Computed values

We ran HISS on Sb on Si's site next to interstitial Si in diamond cubic Si in Fd-3m (net spin 1 μB at charge +2 and 0 μB at charge +1) (remark: it has rearranged away from the named sites; the pair isn't bound at some charges; such barriers missed their lab check, and real ones can be far lower) and found that its activation barrier for capture of an electron at charge +2, Marcus model is 0.63 eV and its Marcus barrier for hole capture in charge state +1 is 0.10 eV.